We ran r2SCAN on In-site Ga adjacent to O-site C in bixbyite diindium trioxide (Ia3̄, no. 206) (charge +2, C1 symmetry, local vibrational mode: the highest of 3 found about its light atoms, an asymmetric O-C-O stretch) (remark: its lab check passed, but had no case like this) and found that its harmonic wavenumber is 1432 cm-1 and its harmonic wavenumber (¹³C in place of ¹²C at the defect's C) is 1393 cm-1.

When the band of the S-H stretch of weakly hydrogen-bonded SH2 bonded to Zn (the higher in wavenumber of 2 such; one mode per cell) at the reacting site before the step S-H* + HfCl4 → S-HfCl3* + HCl on H₂S-covered zinc-blende ZnS(110) (one molecule per topmost Zn, degree of dissociation into SH and H equal to 1/3) (1.2 nm² cell) is calculated with PBEsol, the harmonic wavenumber is 2280 cm-1.

When the band of the bend of OH bonded to Ga and In (one mode per cell) at the reacting site after the step O-HfCl3* + H2O → O-HfCl2(OH)* + HCl (earlier: HfCl4 binds at O-H and loses Cl as HCl) on amorphous InGaZnO₄ with a surface OH density of 6.9 nm⁻² (1.2 nm² cell) is calculated with PBEsol (remark: such values missed their lab check in r2SCAN+rVV10; one small patch, and a learned potential made the glass; other bonds also changed, which the equation doesn't show; the product may have lower forms), the harmonic wavenumber is 939 cm-1.

When the band of the symmetric N-C stretch of CH3 bonded to N (4 modes per cell) at the reacting site after the step Ti(NMe2)4 → Ti(NMe2)3* + NMe2* on bare Ir(111) (1.0 nm² cell) is calculated with PBEsol (remark: such values missed their lab check in r2SCAN+rVV10; the product may have lower forms), the harmonic wavenumber (intensity-weighted mean) is 949 cm-1.